Computed values

compound & space group & functional & ΔH$_f$ [eV atom⁻¹] \\
\hline
triclinic VIrO$_3$ & No. 2 & r2SCAN+U & -1.71 \\
triclinic AlHfO$_5$B & No. 2 & DFT (r2SCAN) & -3.21 \\